First-principles data

h-BN (P63/mmc), vacancy–N complex (V_B–N_B), at the measured lattice, charge -2, spin 1/2, about C1 symmetry by HSE06 -> total spin population on the B atoms 0.20 electrons, total spin population on the N atoms 0.80 electrons